{"formula": "hexagonal SnHf4PN2", "sg": "P-6m2, no. 187", "xc": "r2SCAN", "phonon-induced electrical resistivity parallel to the basal plane at 300 K [uOhm cm]": 16.30, "phonon-limited resistivity along the c axis at 300 K [uOhm cm]": 50.28, "λ": 0.382, "electron mean free path at 300 K [nm]": 8.232}
{"formula": "TiMo6", "sg": "R-3m", "xc": "r2SCAN", "phonon-induced electrical resistivity parallel to the basal plane at 300 K [uOhm cm]": 6.337, "phonon-limited resistivity along the c axis at 300 K [uOhm cm]": 8.148, "λ": 0.246, "electron mean free path at 300 K [nm]": 15.33}